DFT results

formula  space group  theory  computed lowest direct band-gap energy E_dir [eV]
indium gallium aluminum antimonide InGa4Al2Sb7  R3m  HSE  0.628